Calculated properties

r²SCAN+SOC predicts that Ba$_{3}$SnO (space group Imma) (remark: The undoped crystal's own electrons and holes change the coefficient by 10 μV/K or more up to 10¹⁹ per cm³ at 300 K, up to 10²⁰ at 600 K and up to 10²⁰ at 900 K, and the second set's often at heavier doping and lower temperature too. Those values hang on the gap, and on giving electrons and holes the same relaxation time. r2SCAN usually makes a gap too narrow. HSE06 gives these bands a gap of 0.02 eV) has an undoped thermopower S at room temperature with relaxation time inversely proportional to the DOS of 32 μV K⁻¹, an undoped thermopower S at 600 K with relaxation time inversely proportional to the DOS of 57 μV K⁻¹ and an undoped thermopower S at 900 K with relaxation time inversely proportional to the DOS of 48 μV K⁻¹. r²SCAN+rVV10 predicts that RbMnP (space group P4/nmm) has a first moment of the normalized rubidium partial phonon density of states of 86 cm^-1, a first moment of the normalized manganese partial phonon density of states of 170 cm^-1 and a first moment of the normalized phosphorus partial phonon density of states of 238 cm^-1.